Calculated properties

[DFT-r2SCAN] PtCu2Ga2 (C2/m): color coordinate L* = 81, CIELAB a* (+ red, − green) = 2, CIELAB b* = 1, C* (CIELAB color) = 2
[r²SCAN+rVV10] CaInSnBi (Pmmm): color coordinate L* = 89, CIELAB a* (+ red, − green) = -1, CIELAB b* = 3, C* (CIELAB color) = 3
[DFT-r2SCAN] Ti5Ga11 (P4mm): color coordinate L* = 78, CIELAB a* (+ red, − green) = 1, CIELAB b* = -1, C* (CIELAB color) = 1
[DFT-r2SCAN] Sr2Ni3Si2 (Pmma): color coordinate L* = 76, CIELAB a* (+ red, − green) = 2, CIELAB b* = 3, C* (CIELAB color) = 4